We ran rev-vdW-DF2 on the surface reaction CH₃CNCH₂_ads → CH₂CNCH₂_ads + H_ads on RhAl(110), Al/Rh termination (remark: not checked against measurements) and found that its reaction energy with each species adsorbed separately is -0.17 eV. When the reaction Mo(CO)6 → Mo(CO)5* + CO* at a full inhibitor layer of iodoethane (bound by EtI → C2H4* + I* + ½ H2; 2.7 per nm²), less one molecule per cell, on clean W(110) surface (simulation cell cross-section 1.48 nm²) is calculated with optB88-vdW//r2SCAN+rVV10 (remark: not checked against measurements; other bonds change too; the inhibitors move aside, over an unknown barrier; the reference layer relaxed to a lower form), the reaction energy from the separated reactants to the adsorbed products is -3.44 eV. We ran RPBE//rev-vdW-DF2 on the splitting of surface-bound CH₂CC into surface-bound CH₂ and C2 on the nitrogen-terminated (10-11) face of the epsilon phase of TaN (remark: not checked against measurements) and found that its reaction energy with each species adsorbed separately is 0.12 eV. When the reaction O-[C4H12NSi]* + HfCp2Me2 → O-Hf(C5H5)2Me* + [C4H12NSi]Me (HfCp2Me2 = bis(cyclopentadienyl)dimethylhafnium) at a full inhibitor layer of bis(dimethylamino)dimethylsilane (bound by SiMe2(NMe2)2 + H* → SiC4H12N* + C2H7N; 2.1 per nm²), less one molecule per cell, on amorphous SiO₂ with 4.1 OH/nm² (simulation cell cross-section 1.45 nm²) is calculated with r2SCAN+rVV10 (remark: not checked against measurements; one patch of a glass that a learned potential made; the reference layer relaxed to a lower form; the slab has a lower form), the reaction energy from the separated reactants to the adsorbed products is -0.28 eV and the ΔE_r for non-interacting reactants going to non-interacting products is -0.30 eV. When the reaction Ru(C2H4)Cp(CO)2* → RuCp(CO)2* + C2H4* on Ru(0001) is calculated with RPBE//rev-vdW-DF2 (remark: this method puts whole depositions too far uphill), the reaction energy with each species adsorbed separately is -0.37 eV. We ran rev-vdW-DF2 on the reaction Ir(CH2CHCH2)2* + H* → Ir(CH2CHCH2)* + CH3CHCH2* on Ir(111) (remark: this method puts whole depositions too far uphill) and found that its reaction energy with each species adsorbed separately is 0.20 eV. When the bond scission of adsorbed SiF₂CH₃ that gives CH₃* and SiF₂* on the Si-terminated (10-12) surface of TaSi₂ is calculated with RPBE//rev-vdW-DF2 (remark: not checked against measurements), the reaction energy with each species adsorbed separately is 0.32 eV. When the reaction [C2H3O2]* + HfCp2Cl2 → Cl* + [C2H3O2]Hf(C5H5)2Cl* (HfCp2Cl2 = dichlorobis(cyclopentadienyl)hafnium) at a full inhibitor layer of acetic acid (bound by AcOH → C2H3O2* + ½ H2; 6.7 per nm²) on clean Cu(111) surface (simulation cell cross-section 1.48 nm²) is calculated with optB88-vdW//r2SCAN+rVV10 (remark: not checked against measurements; a surface atom is drawn up, over an unknown barrier), the reaction energy from the separated reactants to the adsorbed products is 0.29 eV. When the Langmuir–Hinshelwood step Al(CH₃)₂* + MoO₂F₂* → Al(CH₃)₂F* + MoO₂F* on Mo(110) is calculated with r2SCAN+rVV10//rev-vdW-DF2 (remark: this method puts whole depositions too far uphill; a pose with a barely broken bond is lower), the reaction energy with each species adsorbed separately is -0.73 eV. When the reaction O-H* + MoCl5 → O-MoCl4* + HCl at a full inhibitor layer of (dimethylamino)trimethylsilane (bound by SiMe3(NMe2) + H* → SiC3H9* + C2H7N; 2.8 per nm²) on OH-covered Cu₂O(100) (5.6 bridging OH per nm²), a model for native Cu oxide (simulation cell cross-section 1.43 nm²) is calculated with HSE06-D3(BJ)//r2SCAN+rVV10 (remark: not checked against measurements), the ΔE_r for non-interacting reactants going to non-interacting products is 0.41 eV. When the reaction Al(acac)* → Al* + acac* on Al-terminated θ-CuAl2(001) precovered with 10.9 O per nm² (1.46 nm² cell, acac: acetylacetonate) is calculated with RPBE//rev-vdW-DF2 (remark: this method puts whole depositions too far uphill; the surface itself rearranges; the layer rearranges into a lower form than its reference; the layer has a lower arrangement that the search missed; may include a further rebuilding of the surface), the reaction energy with each species adsorbed separately is -0.22 eV. We ran r2SCAN+rVV10//rev-vdW-DF2 on the surface reaction SiCl₃I* → SiCl₂I* + Cl* on the Si-terminated IrSi(011) surface (axes b < a < c) (remark: not checked against measurements) and found that its reaction energy with each species adsorbed separately is -2.01 eV. When the reaction [C2H3O2]* + Hf(NMe2)4 → NMe2* + [C2H3O2]Hf(NMe2)3* (Hf(NMe2)4 = tetrakis(dimethylamido)hafnium) at a full inhibitor layer of acetic acid (bound by AcOH + OH* → C2H3O2* + H2O; 4.1 per nm²) on amorphous TiO₂ with 4.1 OH/nm² (simulation cell cross-section 1.46 nm²) is calculated with r2SCAN+rVV10 (remark: not checked against measurements; in the adsorbed product the ligand only bridges to the surface; one patch of a glass that a learned potential made), the reaction energy from the separated reactants to the adsorbed products is -0.71 eV. When CH₄(ads) → CH₃(ads) + H(ads) on Al-terminated γ-TiAl(110) is calculated with rev-vdW-DF2 (remark: not checked against measurements), the reaction energy with each species adsorbed separately is 0.13 eV. When the reaction TiCpCl2* + AlH(CH3)2Cl* → TiHCpCl2* + Al(CH3)2Cl* on Al-terminated Al3Ti(110) is calculated with rev-vdW-DF2 (remark: this method puts whole depositions too far uphill; an adsorbate has partly split), the reaction energy with each species adsorbed separately is 0.06 eV. We ran r2SCAN+rVV10//rev-vdW-DF2 on the reaction of adsorbed MoONCl₂ with adsorbed H to produce adsorbed MoONCl and HCl on the Mo/N-terminated (001) surface of β-Mo₂N (remark: this method puts whole depositions too far uphill) and found that its reaction energy with each species adsorbed separately is 2.17 eV. When BO* dissociation to B* + O* over the Si-terminated C54-TiSi₂(111) slab is calculated with RPBE//rev-vdW-DF2 (remark: not checked against measurements; the surface itself rearranges), the reaction energy with each species adsorbed separately is -0.09 eV. When the etch step F(g) → F (on its neighbour Si), with none of the surface's bonds parted (the first reaction of F• near the Ge-Si back bond of (*Si)2(*SiF)GeF) on Si₀.₅Ge₀.₅(100)-(2×1) slab with every dimer atom bonded to a single F (at a site where one Si atom starts bonded to Si at 2.35, Ge at 2.39, Ge at 2.40, Ge at 2.40 Å, 1.22 nm² cell) is calculated with rev-vdW-DF2//r2SCAN+rVV10 (remark: not checked against measurements; its electronic state is in doubt; one random arrangement of the alloy), the ΔE_rxn (separated reactants → product) is -3.97 eV. We ran rev-vdW-DF2 on the reaction SiO* → O* + Si* on Si-terminated tetragonal MoSi2(112) precovered with 14.5 O per nm² (cell cross-section 1.24 nm^2) (remark: not checked against measurements; the surface itself rearranges; the layer rearranges into a higher form than its reference, and a lower one may exist; the layer has a lower arrangement that the search missed; may include a further rebuilding of the surface) and found that its reaction energy with each species adsorbed separately is 1.03 eV. When the reaction Ge-H* + SnCl4 → Ge-SnCl3* + HCl on germanium (100) surface, 2×1 dimer reconstruction, with one hydrogen atom on each dimer atom (simulation cell cross-section 1.28 nm²) is calculated with optB88-vdW//r2SCAN+rVV10 (remark: not checked against measurements), the ΔE_r for non-interacting reactants going to non-interacting products is -0.74 eV. We ran rev-vdW-DF2//r2SCAN+rVV10 on the reaction Zr(NMe2)4 → Zr(NMe2)3* + NMe2* (with further changes of bonds; Zr(NMe2)4 = tetrakis(dimethylamido)zirconium) on hydroxylated monoclinic ZrO2(-111), with 4.5 bridging OH per nm² (1.33 nm² cell) (remark: not checked against measurements; other bonds change too) and found that its reaction energy from the separated reactants to the adsorbed products is -3.57 eV. When the surface reaction Ti(NH)F₃_ads → TiNF₃_ads + H_ads on TiN(100), N/Ti termination is calculated with RPBE//rev-vdW-DF2 (remark: this method puts whole depositions too far uphill), the reaction energy with each species adsorbed separately is 0.87 eV. When SiFI2(ads) → SiI2(ads) + F(ads) on CoSi(100) with mixed Co/Si termination is calculated with rev-vdW-DF2 (remark: not checked against measurements), the reaction energy with each species adsorbed separately is 0.17 eV. When CH₃OH* dissociation to CH₂OH* + H* at the (111) surface of rhodium is calculated with r2SCAN+rVV10//rev-vdW-DF2 (remark: not checked against measurements; the slab's lower magnetic state isn't used), the reaction energy with each species adsorbed separately is -0.22 eV. We ran RPBE//rev-vdW-DF2 on Ni(acac)2* + O* → Ni(CH₃C(O)CHC(CH₂)O)(acac)* + OH* on Ni(111) (acac: acetylacetonate) (remark: this method puts whole depositions too far uphill) and found that its reaction energy with each species adsorbed separately is -0.09 eV. When CH₃NCH₂* → CH₃NCH* + H* on Si-terminated HfSi(210) (b < c < a) is calculated with r2SCAN+rVV10//rev-vdW-DF2 (remark: not checked against measurements), the reaction energy with each species adsorbed separately is 0.09 eV. We ran rev-vdW-DF2//r2SCAN+rVV10 on the reaction F* + H* → HF(g) (recombinative desorption) at neighbouring atoms of two dimers in one row (Si-F and Si-H) on (001)-(2×1) surface of Si, clean away from the reaction site (periodic surface cell, 2.36 nm²) (remark: not checked against measurements) and found that its energy change of reaction, final state = separated products is 2.52 eV, its reaction energy ΔE before by-product desorption, products adsorbed is 2.38 eV and its desorption energy of the gaseous product is 0.14 eV. When the reaction O-H* + Hf(NMe2)4 → O-Hf(NMe2)3* + HNMe2 (with further changes of bonds; Hf(NMe2)4 = tetrakis(dimethylamido)hafnium) on 4H-SiC(0001), with one OH on each top Si atom (0.98 nm² cell) is calculated with HSE06-D3(BJ)//r2SCAN+rVV10 (remark: not checked against measurements; includes a surface proton's move; on the hexagonally stacked one of this polytype's two terraces; other bonds change too), the reaction energy from the separated reactants to the adsorbed products is -1.29 eV, the ΔE_r for non-interacting reactants going to non-interacting products is -1.21 eV and the desorption energy of the gaseous by-product is 0.07 eV. When the reaction P=O + H2O → P(OH)-OH of one molecule with one P=O bond in phosphosilicate glass (PSG) with P:Si = 1:8 (Si₃₂P₄O₇₄ model) (mean from a sample of 3 typical bonds) is calculated with r2SCAN on r2SCAN+rVV10 geometries (remark: the same calculation in r2SCAN+rVV10 missed its lab check on reaction energies; the glass is a bond-switching model), the product-state energy with the free molecule plus empty glass as the zero of energy (negative = more stable) is 0.55 eV. When the dissociation of adsorbed Ru(CO)₅ into adsorbed Ru(CO)₄ and adsorbed CO on the Ru/Si-terminated (110) surface of CsCl-type RuSi is calculated with optB88-vdW//rev-vdW-DF2 (remark: this method puts whole depositions too far uphill), the reaction energy with each species adsorbed separately is -1.57 eV. When the reaction O-H* + HfCp2Me2 → O-Hf(C5H5)Me2* + CpH (HfCp2Me2 = bis(cyclopentadienyl)dimethylhafnium) on amorphous WO₃ slab with a surface OH density of 4.1 per nm², modeling the native oxide on tungsten (simulation cell cross-section 1.46 nm²) is calculated with optB88-vdW//r2SCAN+rVV10 (remark: not checked against measurements; one patch of a glass that a learned potential made), the ΔE_r for non-interacting reactants going to non-interacting products is -0.92 eV. When the reaction ZrCp2* → Zr(Cp)* + (Cp)* on Si-terminated ZrSi2(021) (axes c < a < b) is calculated with optB88-vdW//rev-vdW-DF2 (remark: this method puts whole depositions too far uphill), the reaction energy with each species adsorbed separately is -0.16 eV.